First-principles data

When the etch step (*O)2SiF2 + HBr(g) → (*O)SiBrF2 + *OH (HBr breaking the Si-O back bond; once the site has reacted with 1 HF) on α-cristobalite SiO$_2$(101) at a single-silanol coverage of 4.9 groups/nm² (cell area 1.63 nm²) is calculated with rev-vdW-DF2//r²SCAN+rVV10 (remark: r2SCAN+rVV10 missed its lab check on barriers), the activation energy from the adsorbed state is 1.45 eV, the TS energy relative to isolated reactants is 1.05 eV and the reverse activation barrier is 0.80 eV.
We ran r²SCAN+rVV10 on the reaction SnCl2(g) → SnCl2* (addition to dangling bonds; the Sn atom bridges the two sites) at two bonded surface atoms (bare Si and bare Si) on H-terminated Si(110) except at the reaction site (1.25 nm² supercell) (remark: this method missed its lab check on barriers; a barrierless path may exist; a lower path may exist) and found that its activation energy from the adsorbed state is 0.19 eV, its E$_{TS}$ relative to separated reactants is -0.89 eV and its barrier for the reverse reaction is 0.40 eV.
When the etch step (*Ge)(*GeH)(*Si)SiH + HF(g) + H2O(g) → (*Ge)(*GeH)(*Si)SiF + H2(g) + H2O(g) (HF replacing H, with H2O as the proton's relay) on Si$_{0.5}$Ge$_{0.5}$(100)-(2×1), with one H on each dimer atom (bonded neighbors of one Si in the initial state: H (1.49 Å), Si (2.36 Å), Ge (2.40 Å), Ge (2.45 Å), lateral cell area 1.22 nm²) is calculated with ωB97M-V//r²SCAN+rVV10 (remark: r2SCAN+rVV10 missed its lab check on barriers; one random arrangement of the alloy), the activation energy from the adsorbed state is 1.30 eV, the transition state energy with respect to the separated reactants is 0.57 eV, the reverse reaction barrier with the products still adsorbed is 1.95 eV and the maximum energy climb along the path through desorption, from any state to a later one is 1.30 eV.
When the etch step *AlF3 + HCl(g) → *AlF3-Cl + H (on 1 O) (HCl splitting its H-Cl bond) on fluorinated α-Al2O3(1-102), with 8.2 terminal F and 8.2 bridging F per nm² (cell area 1.22 nm²) is calculated with RPBE//r²SCAN+rVV10 (remark: not checked against measurements; a higher saddle may lie on the way; a lower path may exist; a surface atom is also pulled from its site; the saddle covers only a later part of the step; the surface is metastable, as it has a lower form), the activation energy from the adsorbed state is 2.29 eV, the TS energy relative to isolated reactants is 2.48 eV and the overall reaction barrier, taken as the greatest climb from any state to one after it is 2.48 eV.
We ran ωB97M-V//r²SCAN+rVV10 on the reaction butanal → butanal* (bound by its C and its O) on amorphous HfO$_2$ film surface with an areal OH density of 6.7/nm² (surface cell area 1.19 nm²) (remark: r2SCAN+rVV10 missed its lab check on barriers; one patch of a glass that a learned potential made) and found that its activation barrier from the adsorbed state is 0.48 eV and its E$_{TS}$ relative to the separated reactants is -0.80 eV.
We ran r²SCAN+rVV10 on the ligand transfer F* + Al(CH3)3 → CH3* + AlF(CH3)2, which hands CH3 to a top In atom (originally bonded to 3 O and 3 F) on fluorinated bixbyite In2O3(111), with 3.4 F per nm² (1.78 nm² cell) (remark: this method missed its lab check on barriers; a higher saddle may lie on the way) and found that its activation energy from the adsorbed state is 1.13 eV, its transition state energy with respect to the separated reactants is -0.65 eV, its reverse reaction barrier with the products still adsorbed is 1.99 eV and its maximum energy climb along the path through desorption, from any state to a later one is 2.55 eV.
We ran r²SCAN+rVV10 on the reaction CH3O3S* → CH3O2S* + O* at a full inhibitor layer of methanesulfonic acid (bound by MeSO3H → CH3SO3* + ½ H2; 5.7 per nm²) on bare Ru(0001) (1.57 nm² cell) (remark: this method missed its lab check on layers' densities and losses) and found that its reaction barrier is 1.93 eV.
When the reaction [C2H3O2]* + WCl5 → Cl* + [C2H3O2]WCl4* at a full inhibitor layer of acetic acid (bound by AcOH → C2H3O2* + ½ H2; 5.6 per nm²) on bare TiN(100) (1.78 nm² cell) is calculated with optB88-vdW//r²SCAN+rVV10 (remark: not checked against measurements; an unconfirmed saddle; the adsorbed precursor is ionized, so this holds only at about one per cell), the activation barrier from the adsorbed state is 0.87 eV.
When the etch step (*N)2HfF2 + H2O(g) → (*N)HfF2(OH) + *NH (H2O breaking the Hf-N back bond; once the site has reacted with 1 HF; Hf in place of the reacting Si atom; the site also has a dative bond to *NH; the site also has a dative bond to *NH2) on NH$_2$/NH-terminated β-Si$_3$N$_4$(0001) (6.0 NH$_2$/nm², 6.0 NH/nm²) (cell area 1.50 nm²) is calculated with r²SCAN+rVV10 (remark: this method missed its lab check on barriers; a higher saddle may lie on the way), the activation energy from the adsorbed state is 1.25 eV, the TS energy relative to isolated reactants is 0.57 eV and the reverse activation barrier is 1.58 eV.
We ran HSE06-D3(BJ)//r²SCAN+rVV10 with a CCSD(T) cluster correction on the reaction NH2(g) + H* → NH3(g) (abstraction by a radical) at a surface Si atom on hydrogen-terminated 4H-SiC(0001) surface (cell area 0.98 nm²) (remark: r2SCAN+rVV10 missed its lab check on barriers) and found that its activation energy from the adsorbed state is 0.16 eV, its TS energy relative to isolated reactants is 0.07 eV, its E(TS) − E(adsorbed products) is 0.95 eV and its largest energy rise from any state to any later state along the reaction coordinate, including product desorption is 0.16 eV.
We ran rev-vdW-DF2//r²SCAN+rVV10 on the reaction H* + H* → H2(g) (recombinative desorption) at neighbouring atoms of two dimers in one row (Ge-H and Ge-H) on Ge(001)-2x1:H (2.56 nm² supercell) (remark: r2SCAN+rVV10 missed its lab check on barriers) and found that its activation energy E$_a$ is 1.33 eV and its reverse activation barrier measured from the adsorbed final state is 0.03 eV.
When the reaction butanal → C4H7O* + H* (as an enolate) on amorphous TiO$_2$ film surface with an areal OH density of 4.1/nm² (surface cell area 1.46 nm²) is calculated with optB88-vdW//r²SCAN+rVV10 (remark: r2SCAN+rVV10 missed its lab check on barriers; one patch of a glass that a learned potential made), the activation barrier from the adsorbed state is 1.14 eV and the E$_{TS}$ relative to the separated reactants is -0.10 eV.